DFT results

compound	system	method	remark	result
aqueous W-O scission with H$_{2}$PO$_{4}$⁻ as the etching species (WO$_{2}$(OH)-OWO$_{2}$OH cluster for WO$_{3}$)	3 added explicit waters, c(etchant) = 1 mol/L, via initial addition of the new group to the metal	PBE0-D3(BJ)/SMD//B3LYP-D4	this method missed its lab check; includes the metal's uptake of water; the metal may hold too few waters; forms with a further bridge, which can be much lower, were left out	Gibbs free energy of the reactant complex relative to the separated reactants at 25 °C -52.9 kJ/mol; relative free energy of the pre-cleavage intermediate carrying a new non-aqua ligand on the metal (25 °C, sum of isolated reactants set to zero) -71.8 kJ/mol; G$_{rel}$(TS2) at 25 °C (W–O bond rupture, isolated reactants = 0) -31.7 kJ/mol; Gibbs free energy of the product complex relative to the separated reactants at 25 °C -41.5 kJ/mol
Si–N bond cleavage by F⁻ in the silicon nitride cluster model Si(OH)$_{3}$-NHSiH$_{3}$ in aqueous solution	3 additional explicit H₂O, etchant at 1 mol L⁻¹, associative reaction path	DLPNO-CCSD(T)/CBS//B3LYP-D4 plus ωB97M-V/SMD solvation	this method missed its lab check	Gibbs free energy of the reactant complex relative to the separated reactants at 25 °C 16.9 kJ/mol; Gibbs free energy change at 25 °C from the separated reactants to transition state 1 (Si-F bond-forming step) 44.3 kJ/mol; ΔG of the first intermediate (adduct) vs. separated reactants at 25 °C 29.4 kJ/mol; ΔG‡(TS2, H transfer) measured from the separated reactants at 25 °C 68.8 kJ/mol; Gibbs free energy of the second intermediate (adduct) relative to the separated reactants at 25 °C 64.9 kJ/mol; Gibbs energy of the third reaction intermediate (adduct) minus the summed Gibbs energies of the individual reactants at 25 °C 43.3 kJ/mol
Ge-H bond scission by HCl in GeH(GeH$_{3}$)$_{2}$-H (a Ge model cluster) in water	1 M pre-complexed etchant, +3 explicit H2O, direct reaction, no adduct formed	r2SCAN-D4/SMD//B3LYP-D4	this method missed its lab check	Gibbs free energy of the reactant complex relative to the separated reactants at 25 °C 30.2 kJ/mol; relative Gibbs free energy of the TS for Ge–Cl formation, Ge–H cleavage and 2 H transfers at 25 °C (separated reactants = 0) 108.2 kJ/mol; Gibbs free energy of the product complex relative to the separated reactants at 25 °C 5.2 kJ/mol
aqueous oxidation of the Si-Si bond of SiH3-SiH3 (a cluster model of silicon) by H2O2 with HCl	3 extra explicit H2O, preassociated etchant at 1 mol/L, concerted oxidation	r2SCAN-D4/SMD//B3LYP-D4	this method missed its lab check	Gibbs free energy of the reactant complex relative to the separated reactants at 25 °C 33.8 kJ/mol; Gibbs energy of the transition state relative to the separated reactants (2 Si-O bonds form, Si-Si breaks, O-O breaks and H transfer, 25 °C) 87.8 kJ/mol; Gibbs free energy of the product complex relative to the separated reactants at 25 °C -465.8 kJ/mol
the aqueous cleavage of the Si-C bond of Si(OH)3-C≡CH (a cluster model of a low-k film, as made or after a plasma) by HF	3 further explicit waters, etchant at 1 mol/L, associative path	ωB97M-V/C-PCM//B3LYP-D4	this method missed its lab check	Gibbs free energy of the reactant complex relative to the separated reactants at 25 °C 17.5 kJ/mol; relative Gibbs free energy of TS1 (Si-F bond forming and 2 H transfers, 25 °C, separated reactants set to zero) 67.4 kJ/mol; ΔG of the adduct intermediate with respect to the separate reactants at 25 °C 38.5 kJ/mol; ΔG(TS2) vs. separated reactants (Si–C scission, 2 H transfers, 25 °C) 94.6 kJ/mol; Gibbs free energy of the product complex relative to the separated reactants at 25 °C -64.5 kJ/mol
the aqueous cleavage of the Ge-O bond of Ge(OH)2F-OGe(OH)3 (a cluster model of GeO2) by HF	3 further explicit waters, etchant at 1 mol/L, associative path	LC-ωPBE-D3(BJ)/SMD//B3LYP-D4	this method missed its lab check	Gibbs free energy of the reactant complex relative to the separated reactants at 25 °C 13.5 kJ/mol; ΔG$_{TS1}$ referenced to the separate reactants (Ge–F bond making and H transfer, T = 25 °C) 21.1 kJ/mol; ΔG of the first intermediate (adduct) vs. separated reactants at 25 °C 3.2 kJ/mol; Gibbs free energy of the second intermediate (adduct) relative to the separated reactants at 25 °C 2.6 kJ/mol; relative Gibbs energy of the third transition state (Ge-O bond formation, 25 °C, separated reactants = 0) 21.5 kJ/mol; Gibbs energy of the third reaction intermediate (adduct) minus the summed Gibbs energies of the individual reactants at 25 °C 4.5 kJ/mol
Y-O bond-breaking reaction in wet etching of Y silicate by aqueous H$_{3}$PO$_{4}$ (cluster model Y(OH)$_{2}$(H$_{2}$O)-OSi(OH)$_{3}$)	3 added explicit waters, c(etchant) = 1 mol/L, via initial addition of the new group to the metal	LC-ωPBE-D3(BJ)/SMD//B3LYP-D4	this method missed its lab check; includes the metal's uptake of water; the metal may hold too few waters; forms with a further bridge, which can be much lower, were left out	Gibbs free energy of the reactant complex relative to the separated reactants at 25 °C -101.5 kJ/mol; Gibbs free energy change at 25 °C from the separated reactants to transition state 1 (Y-O bond-forming step) -86.5 kJ/mol; Gibbs free energy of the first intermediate (bond intact, new non-water ligand on the metal) relative to the separated reactants at 25 °C -130.1 kJ/mol; Gibbs free energy change from the isolated reactants to the second transition state (involving 2 H transfers) at 25 °C -108.3 kJ/mol; ΔG(separated reactants → Int2) at 25 °C, with the bond still intact and a new ligand other than water on the metal -114.5 kJ/mol; Gibbs free energy of the product complex relative to the separated reactants at 25 °C -100.9 kJ/mol
the aqueous cleavage of the Si-Si bond of SiH(GeH3)(SiH3)-SiH3 (a cluster model of SiGe) by HF2⁻	3 further explicit waters, etchant at 1 mol/L, associative path	ωB97M-V/SMD//B3LYP-D4	this method missed its lab check	Gibbs free energy of the reactant complex relative to the separated reactants at 25 °C 30.9 kJ/mol; Gibbs free energy change at 25 °C from the separated reactants to transition state 1 (Si-F bond-forming step) 62.6 kJ/mol; ΔG of the adduct intermediate with respect to the separate reactants at 25 °C 57.2 kJ/mol; Gibbs energy at 25 °C of the second activated complex (Si–Si bond scission and 2 hydrogen transfers) taking the separated reactants as zero 121.2 kJ/mol; Gibbs free energy of the product complex relative to the separated reactants at 25 °C -52.4 kJ/mol